Within HSE06 on r2SCAN geometries, a Ga atom (bonded to 4 O; 2.51 Å from the defect) at an O vacancy holding two H (charge +2; as one H on metal and a hydroxyl; the missing O was bonded to 1 In and 2 Ga; nearest metals Ga at 1.7 Å, In at 2.2 Å, Ga at 2.5 Å, Zn at 3.0 Å and Ga at 3.5 Å) in amorphous InGaZnO4 of low density (5.53 g/cm³) (remark: such values missed their lab check; a learned potential made the glass) is found to have a C_Q(⁷¹Ga) of 18.7 MHz.